Computed values

Crystal  Case  Functional  Remark  log10 of the equilibrium fractional coverage by the intact molecule at 250 °C, ignoring reactions
clean Cu(111)  AlCl3 adsorbed on a full inhibitor layer of aniline (bound by aniline → C6H6N* + ½ H2; 5.4 per nm²), less one molecule per cell,, 1.48 nm² surface unit cell, gas-phase pressure of 10 Pa  transition-state theory on optB88-vdW//r²SCAN+rVV10  not checked against measurements; it binds more strongly between the inhibitors; rates may be too high at low temperature; with estimated vibrations  -2.8
amorphous HfO2 with 6.7 OH per nm²  tetrakis(dimethylamido)hafnium adsorbed on a full inhibitor layer of pinacolborane (bound by HBpin + H* → BC6H12O2* + H2; 3.3 per nm²), 1.19 nm² cell, gas at 10 Pa  transition-state theory on optB88-vdW//r²SCAN+rVV10  not checked against measurements; one patch of a glass that a learned potential made; with estimated vibrations  -7.1
bare TiN(100) surface  bis(N,N'-diisopropylacetamidinato)cobalt adsorbed, 1.78 nm² surface unit cell, gas-phase pressure of 10 Pa  transition-state theory on rev-vdW-DF2//r²SCAN+rVV10  not checked against measurements; the adsorbed molecule has a nearly broken bond  0.0
amorphous SiO2 with 4.1×10¹⁴ OH/cm²  dicarbonyl(methylcyclopentadienyl)(nitrosyl)molybdenum adsorbed on a full inhibitor layer of (dimethylamino)trimethylsilane (bound by SiMe3(NMe2) + H* → SiC3H9* + C2H7N; 2.8 per nm²), less one molecule per cell,, 1.45 nm² surface unit cell, gas-phase pressure of 10 Pa  transition-state theory on r²SCAN+rVV10  not checked against measurements; one patch of a glass that a learned potential made; the slab has a lower form; with estimated vibrations  -7.9
W(110), with half a layer of O in threefold hollows (2×1)  tetrakis(dimethylamido)hafnium adsorbed on a full inhibitor layer of butanethiol (bound by BuSH → C4H9S* + ½ H2; 5.3 per nm²), 1.70 nm² cell, gas at 10 Pa  transition-state theory on r²SCAN+rVV10  not checked against measurements; with estimated vibrations  -9.9